DFT results

[harmonic transition-state theory on rev-vdW-DF2] reaction Ru(cymene)(chd)* → Ru(chd)* + cymene* on Ru(0001) precovered with 10.1 H per nm², 1.59 nm² cell, chd: 1,3-cyclohexadiene, cymene: p-cymene (remark: this method missed its lab check on clean surfaces' barriers; the search may have missed a lower arrangement of the layer; the path may rise further; any barrier to entering the layer is left out; only an estimate, as no saddle converged; may be too fast, as any rise to the separated fragments isn't counted): log10 of the reactive uptake coefficient at 300 °C, excluding site blocking by the layer = -1.1
[harmonic transition-state theory on rev-vdW-DF2] scission of surface-bound RhCl(PF₃)₂ into surface-bound RhCl(PF₃) and PF₃ on Rh(111) predosed with H to 5.1 atoms/nm², 1.57 nm² cell (remark: this method missed its lab check on clean surfaces' barriers; may be too fast, as any rise to the separated fragments isn't counted): log10 of the reactive uptake coefficient at 300 °C, excluding site blocking by the layer = 0.0
[harmonic transition-state theory on RPBE//rev-vdW-DF2] reaction MoCp(CO)2(NO)* → Mo(cyclo[CCHCHCHCH])(CO)2(NO)* + H* on Mo(110) precovered with 1.1 (Cp) per nm², 1.75 nm² cell (remark: the barrier may be too high, as the path starts above the reactants' lowest state; may be too fast, as any rise to the separated fragments isn't counted): log10 of the reactive uptake coefficient at 300 °C, excluding site blocking by the layer = 0.0